First-principles data

We ran LDA on a two-dimensional crystal of ZnFePBr (remark: not the ground state) and found that its electronic DOS in a window of about ±0.2 eV centered on the Fermi energy is 0.497 states/eV per atom, its spin polarization near the Fermi level is -55.60 % and its largest on-site spin moment is 2.695 μB.
We ran MS2 on NbTaTe₄ (space group P6̄m2) (remark: doubtful: it includes the strain energy of another functional's geometry) and found that its ΔEf is -0.41 eV atom⁻¹.
We ran GGA-PBEsol on MnSnNP (space group P3m1) and found that its atomic volume is 16.1 Å3/atom.
We ran GGA-PBE on In₃PAsSb (space group Imm2) and found that its maximum first-shell bond length around arsenic is 2.684 Å.